## BaMgAl2Si (Imm2), (100) surface, 9.0 Å film
PET-OMAD-S (machine-learned potential) results
surface energy per unit area: 0.70 J/m2

## cadmium mercury telluride (Cd5HgTe6) (C2)
r²SCAN results
E_form: -0.50 eV/atom

## TiCu3S4 (P-43m), Cl substituting for S, 1 in 16
SOGGA results
ΔE_sub: -0.75 eV

## GaIn5PSb5 (Cm), point defect Mg_In (site 1 of 5), substituted fraction x = 1/15
r²SCAN results
lattice parameter a: 14.90 Å
b lattice parameter: 4.481 Å
c lattice constant: 12.81 Å
mean distance between the dopant and its 4 nearest neighbours: 2.798 Å
relative change in mean atomic volume: -0.751 %

## magnesium vanadium oxide (MgV4O10) (Amm2)
MS-B86bl results
density of states N(E) averaged over approximately E_F ± 0.4 eV: 0.188 states/eV per atom
spin polarisation in the vicinity of the Fermi level: 93.53 %
max. atomic spin moment m_s: 0.876 μ_B

## AsSbTe3 (Pnma), nanosheet, N = 3 layers
HSE06+D3 results
electron affinity: 4.05 eV

## Ge6SeSn2Te7 (P1), point defect Sn_i (q = 0), 32-site supercell, all Δμ = 0 relative to the elemental phases
LDA results
remark: doubtful: it includes the strain energy of another functional's geometry
energy of formation: 1.81 eV

## B2Ba2CoO6 (C2/m)
r²SCAN results
remark: not the ground state
E_form: -2.64 eV/atom

## magnesium nickel carbide (Mg2Ni4C) (I41/amd), (001) face, 11.2-Å-thick slab
BEEF-vdW results
work function: 4.15 eV

## KYIn2Cl6 (R3), Sr substituting for Y, 1 in 4
HSE06 results
remark: doubtful: it includes the strain energy of another functional's geometry
ΔE_sub: 1.82 eV

## lanthanum manganese gallium sulfide (La3MnGaS7) (P63), point defect H_i (q = 0), 24-site supercell, all Δμ = 0 relative to the elemental phases
HSE06 results
remark: not the ground state; doubtful: it includes the strain energy of another functional's geometry
energy of formation: 2.16 eV

## In-Au-Sn-Bi compound In4Au3SnBi (P3m1), point defect Ge_In (site 4 of 4), substituted fraction x = 1/16
r2SCAN-L results
density of states N(E) averaged over approximately E_F ± 0.4 eV: 0.364 states/eV per atom